We ran LAK on r2SCAN geometries on an O atom (bonded to 3 In at 2.08 to 2.11 Å) in a-InGaZnO4 at a low density of 4.75 g/cm³ (defect-free, melt-quenched sample 6) (remark: such values missed their lab check; a learned potential made the glass) and found that its ¹⁷O NMR quadrupolar coupling parameter C_Q is 4.04 MHz.